DFT results

Q: What does PBEsol (partly with r2SCAN force constants) + T-matrix and Boltzmann transport give for a Zn(C) center in 3C-SiC [F-43m] (charge state +1, 3 unpaired electrons, free-carrier scattering neglected, defect concentration 1 × 10²⁰ cm⁻³) (remark: the same calculation in r2SCAN missed its lab check on dopants that give free carriers; leaves out scattering by the defect's spin or reorientation; from a small supercell, whose images affect the defect strongly)?
A: The mean phonon-defect scattering rate τ⁻¹ at 2 THz from the mass perturbation VM alone is 0.31 ns⁻¹, the mean phonon-defect scattering rate τ⁻¹ at 3 THz from the mass perturbation VM alone is 2.1 ns⁻¹, the mean phonon-defect scattering rate τ⁻¹ at 4 THz from the mass perturbation VM alone is 9.9 ns⁻¹, the mean phonon-defect scattering rate τ⁻¹ at 6 THz from the mass perturbation VM alone is 150 ns⁻¹, the mean phonon-defect scattering rate τ⁻¹ at 8 THz from the mass perturbation VM alone is 95 ns⁻¹ and the mean phonon-defect scattering rate τ⁻¹ at 12 THz from the mass perturbation VM alone is 59 ns⁻¹.

Task: estimate the PBEsol (partly with r2SCAN force constants) + T-matrix and Boltzmann transport result for S on O's site in wurtzite ZnO [P63mc] (neutral, 1e20 defects/cm³) (remark: the same calculation in r2SCAN missed its lab check; the longest shear waves are probably too slow).
Answer: mean phonon-defect scattering rate τ⁻¹ at 0.5 THz from the mass perturbation VM alone 0.00075 ns⁻¹ and mean phonon-defect scattering rate τ⁻¹ at 1 THz from the mass perturbation VM alone 0.011 ns⁻¹